DFT results

Cu₂Ag in Immm by LDA (remark: doubtful: it includes the strain energy of another functional's geometry) → heat of formation 0.09 eV atom⁻¹
AlGaScN₃ in P3̄m1 by LDA (remark: doubtful: it includes the strain energy of another functional's geometry) → heat of formation -1.42 eV atom⁻¹
Al₂SeS in P2/m by LDA → heat of formation -0.84 eV atom⁻¹
Ni₄LaSc in F4̄3m by r2SCAN → heat of formation -0.33 eV atom⁻¹
GaPt₂TiSr in I4̄m2 by rSCAN (remark: doubtful: it includes the strain energy of another functional's geometry) → heat of formation -0.87 eV atom⁻¹
Ge6STe5 in C2/m by PBEsol → heat of formation -0.10 eV atom⁻¹
Li2Hg2TeSe in C2/m by r2SCAN+SOC → heat of formation -0.69 eV atom⁻¹
AuPt3 in Pmmm by PET-MAD-S 1.6 (machine-learned potential) → heat of formation 0.04 eV atom⁻¹
CaRuCoSi2 in I-4m2 by r2SCAN → heat of formation -0.66 eV atom⁻¹
Ga₃AlSb₄ in P4̄3m by PBEsol → heat of formation -0.12 eV atom⁻¹
AlBaNaH₆ in F4̄3m by rSCAN → heat of formation -0.41 eV atom⁻¹
Mg6SnPbNF in F-43m by LDA (remark: doubtful: it includes the strain energy of another functional's geometry) → heat of formation -0.82 eV atom⁻¹
LaIn2NC2 in P-3m1 by r2SCAN → heat of formation 0.60 eV atom⁻¹
Ir3PtGe4 in P4/mmm by HSE06 (remark: doubtful: it includes the strain energy of another functional's geometry) → heat of formation -0.07 eV atom⁻¹
Pb₃CdS₂Se₂ in Pmm2 by HSE06 → heat of formation -0.57 eV atom⁻¹
Ca4Au2BiP in P2/m by PBEsol → heat of formation -0.87 eV atom⁻¹
Bi₂MgCaRb₂ in P4̄m2 by PET-OMat-S (machine-learned potential) → heat of formation -0.57 eV atom⁻¹
In₂AuAg₃La₂Mg₂ in C2 by HSE06 → heat of formation -0.42 eV atom⁻¹
AlCuTe₂ in Pm by r2SCAN+D3(BJ)-ATM+SOC → heat of formation -0.33 eV atom⁻¹
VCo in Pm3̄m by HSE06 → heat of formation -0.30 eV atom⁻¹
Cu₃Zr₃SiGe₂ in P6̄2m by PET-OMat-S (machine-learned potential) → heat of formation -0.57 eV atom⁻¹
Mo₂S₃Se in Pm by HSE06+D3(BJ) → heat of formation -1.00 eV atom⁻¹
Ga₄InAs₄Sb in Imm2 by LDA → heat of formation -0.24 eV atom⁻¹
Al₂GaN₂As in Cm by r2SCAN → heat of formation -0.80 eV atom⁻¹
AlNb₄GeC₂ in P6̄m2 by PET-OMat-S (machine-learned potential) → heat of formation -0.55 eV atom⁻¹
ZnHg₃S₃Se in Pm by HSE06 → heat of formation -0.41 eV atom⁻¹
AlTi₂ in P6̄2m by PET-OMat-S (machine-learned potential) → heat of formation -0.24 eV atom⁻¹
Cd₅Se₄Te in C2/m by r2SCAN → heat of formation -0.60 eV atom⁻¹
InLaN in P4/nmm by rMS-RPBEl → heat of formation -0.62 eV atom⁻¹
AlIn₄Sb₃P₂ in Cm by PBEsol → heat of formation -0.12 eV atom⁻¹
Ti₄S₅Te₃ in P3m1 by BEEF-vdW → heat of formation -1.07 eV atom⁻¹
AuSr₂Sb in Fm3̄m by PET-OMat-S (machine-learned potential) → heat of formation -0.94 eV atom⁻¹